[r2SCAN-D4//PBE0-D3(BJ)] gaseous Mo(OMe)4 (remark: a ground state's spin is unsure): energy of the triplet relative to the singlet = -2.9 kJ mol⁻¹